Calculated properties

Compound  Symmetry  Case  Method  Remark  Result
ordered Cu2Zn0.5Cd0.5GeSSe3  Cm  -  HLE17  -  harmonic mean of the directional hole effective masses 0.341 m₀
CaRh2GaSi  P4/nmm  (100)-oriented surface, film thickness 6.2 Å  PBEsol  -  vacuum work function 4.2 eV
K2AgNiBr6  R-3  (10-10)-oriented surface, film thickness 6.3 Å  HSE06  doubtful: it includes the strain energy of another functional's geometry  specific surface energy 0.1 J/m2
CoNi3Au2Cu2N2  Fmmm  -  SevenNet-0 (machine-learned potential)  -  volume per atom 12 Å3/atom